Simulation summary

| compound | symmetry | case | expt. | theory | remark | result |
|---|---|---|---|---|---|---|
| tetragonal Ti4CoRh | P4/mmm, #123 | - | - | r2SCAN+SOC | - | density of states within about 0.2 eV of the Fermi energy 0.625 states/eV per atom |
| tetragonal IrCu4Ag4 | I4/mmm, #139 | - | - | r2SCAN+rVV10 | - | density of states within about 0.2 eV of the Fermi energy 0.372 states/eV per atom |
| tetragonal Ba2IrO4 | I4/mmm, #139 | +0.8% biaxial strain in the (100) plane | - | DFT (PBEsol) | - | density of states within about 0.2 eV of the Fermi energy 0.513 states/eV per atom; elastic strain energy 1.193 meV atom⁻¹; average of the two in-plane principal stresses (tension taken as positive) 1.567 GPa |
| orthorhombic In2B2As3Sb | Fmm2, #42 | at 1 GPa | - | DFT (r2SCAN) | - | density of states within about 0.2 eV of the Fermi energy 0.041 states/eV per atom |
| NbSnSe4 | - | sheet, +2% biaxial strain in its plane | - | WC | - | density of states within about 0.2 eV of the Fermi energy 0.517 states/eV per atom |
| β-niobium hemicarbide | - | -3% uniaxial strain along [11-20] | - | DFT (r2SCAN) | - | density of states within about 0.2 eV of the Fermi energy 0.415 states/eV per atom; elastic strain energy 12.89 meV atom⁻¹; uniaxial normal stress (compression negative) -9.460 GPa |
| cubic Mo3Mg | Pm-3n, #223 | on the lattice of Mo3Zn | - | hybrid DFT (HSE06) | - | density of states within about 0.2 eV of the Fermi energy 0.666 states/eV per atom; modulus of rigidity (Hill average) 90.44 GPa; polycrystalline Young's modulus (Hill) 242.3 GPa; elastic stiffness constant C11 452.3 GPa; elastic stiffness constant C12 151.7 GPa; elastic stiffness constant C44 63.56 GPa |
| cubic WAu7 | Fm-3m, #225 | - | - | PBEsol+SOC | - | density of states within about 0.2 eV of the Fermi energy 0.999 states/eV per atom |
| Sc2FeGaC | P4/mmm | - | - | DFT (PBEsol) | - | density of states within about 0.2 eV of the Fermi energy 0.624 states/eV per atom |
| tetragonal MnZn4Cd2 | I4/mmm, #139 | - | - | DFT (PBEsol) | not the ground state | density of states within about 0.2 eV of the Fermi energy 0.317 states/eV per atom; degree of spin polarisation around EF 34.09 %; modulus of rigidity (Hill average) 52.79 GPa; polycrystalline Young's modulus (Hill) 134.8 GPa; elastic stiffness constant C11 184.0 GPa; elastic stiffness constant C12 37.81 GPa |
| monoclinic ScTaCoSi2 | C2/m, #12 | at 4 GPa | - | BEEF-vdW | - | density of states within about 0.2 eV of the Fermi energy 0.661 states/eV per atom |
| 6R-TaS2 | R3m | -2.4% uniaxial strain along [1-100], other dimensions held | - | DFT (LDA) | - | density of states within about 0.2 eV of the Fermi energy 0.553 states/eV per atom |
| monoclinic WNb2Ge2Si4 | C2/m, #12 | +1% uniaxial strain along [001] | - | DFT (PBEsol) | - | density of states within about 0.2 eV of the Fermi energy 0.273 states/eV per atom; elastic strain energy 1.639 meV atom⁻¹; uniaxial normal stress (compression negative) 3.590 GPa |
| hexagonal NbMo3Co3 | P-6m2, #187 | -2.25% uniaxial strain along [11-20], other dimensions held | - | EV93 | - | density of states within about 0.2 eV of the Fermi energy 0.966 states/eV per atom |
| SrPtPb | P63/mmc | - | - | WC | - | density of states within about 0.2 eV of the Fermi energy 0.494 states/eV per atom |
| β-chromium heminitride | - | -2.4% uniaxial strain along [0001] | - | DFT (LDA) | - | density of states within about 0.2 eV of the Fermi energy 0.989 states/eV per atom |
| hexagonal Pt2Al3 | P63/mmc, #194 | at 6 GPa | - | MS-B86bl | - | density of states within about 0.2 eV of the Fermi energy 0.394 states/eV per atom |
| tetragonal BaCo6As2 | P4/mmm, #123 | - | - | DFT (PBEsol) | - | density of states within about 0.2 eV of the Fermi energy 1.085 states/eV per atom; degree of spin polarisation around EF -26.38 %; highest spin magnetic moment among all atomic sites 1.719 μ_B; magnetocrystalline anisotropy energy E_MCA (positive favors an easy axis) -0.006 meV atom⁻¹; uniaxial magnetocrystalline anisotropy constant Ku (positive for easy axis) -0.066 MJ/m³; local orbital moment on the most magnetic species 0.045 μ_B |
| Zr2Cu3AgSn4 | C222 | - | - | DFT (r2SCAN) | - | density of states within about 0.2 eV of the Fermi energy 0.409 states/eV per atom |
| A15 V3Al | - | +0.5% biaxial strain in the (001) plane | - | MS2 | - | density of states within about 0.2 eV of the Fermi energy 1.719 states/eV per atom |
| V4CrCo3 | P4/mmm | - | - | rMS-RPBEl | - | density of states within about 0.2 eV of the Fermi energy 0.692 states/eV per atom; degree of spin polarisation around EF 63.04 %; highest spin magnetic moment among all atomic sites 1.348 μ_B |
| corundum-type dititanium trioxide | R-3c, #167 | - | - | MS2 | - | density of states within about 0.2 eV of the Fermi energy 0.408 states/eV per atom |
| L12 FePt3 | Pm-3m | -0.8% biaxial strain in the (001) plane | unstrained FePt3 (Cu3Au type, Pm-3m): ordered moment = 3.3 μB (for Fe, atomically ordered, neutron diffraction) | SCAN+rVV10 | not the ground state | density of states within about 0.2 eV of the Fermi energy 0.806 states/eV per atom; average band velocity magnitude at EF 4.253 10⁵ m/s; degree of spin polarisation around EF -20.27 %; highest spin magnetic moment among all atomic sites 3.499 μ_B; elastic strain energy 2.289 meV atom⁻¹; average of the two in-plane principal stresses (tension taken as positive) -3.092 GPa |
| cubic KCl2 | Fm-3m, #225 | - | - | vdW-DF-cx | - | density of states within about 0.2 eV of the Fermi energy 2.464 states/eV per atom; average band velocity magnitude at EF 1.705 10⁵ m/s; energy relative to the C2/m phase 321.0 meV atom⁻¹ |
| tetragonal Pt2HfGe2 | I4/mmm, #139 | - | - | DFT (r2SCAN) | - | density of states within about 0.2 eV of the Fermi energy 0.422 states/eV per atom |
| orthorhombic Co3Rh3Pt2 | Pmm2, #25 | - | - | DFT (PBEsol) | - | density of states within about 0.2 eV of the Fermi energy 1.186 states/eV per atom; degree of spin polarisation around EF -17.02 %; highest spin magnetic moment among all atomic sites 1.947 μ_B |
| trigonal CuInNiSn2 | P3m1, #156 | on the lattice of CuAuNiSn2 | - | DFT (PBEsol) | - | density of states within about 0.2 eV of the Fermi energy 0.374 states/eV per atom |
| trigonal Co3PtNi2 | P3m1, #156 | - | - | N12 | - | density of states within about 0.2 eV of the Fermi energy 1.140 states/eV per atom; degree of spin polarisation around EF -72.39 %; highest spin magnetic moment among all atomic sites 1.691 μ_B |
| orthorhombic V2Pd3Au3 | Fmmm, #69 | - | - | LDA+SOC | - | density of states within about 0.2 eV of the Fermi energy 1.251 states/eV per atom; highest spin magnetic moment among all atomic sites 2.067 μ_B; largest single-atom μ_orb (magnitude) 0.064 μ_B |
| tetragonal Mo8Co | I4/mmm, #139 | - | - | DFT (PBEsol) | - | density of states within about 0.2 eV of the Fermi energy 0.886 states/eV per atom; degree of spin polarisation around EF 0.82 %; modulus of rigidity (Hill average) 108.8 GPa; polycrystalline Young's modulus (Hill) 287.4 GPa; elastic stiffness constant C11 413.0 GPa; elastic stiffness constant C12 194.9 GPa |
| Ge3TeSSe4 | P3m1 | - | - | rev-vdW-DF2 | - | density of states within about 0.2 eV of the Fermi energy 0.406 states/eV per atom |
| cubic Ca6Cd2N | Fm-3m, #225 | -1% biaxial strain in the (111) plane | - | DFT (PBEsol) | - | density of states within about 0.2 eV of the Fermi energy 0.846 states/eV per atom; elastic strain energy 1.296 meV atom⁻¹; average of the two in-plane principal stresses (tension taken as positive) -0.775 GPa |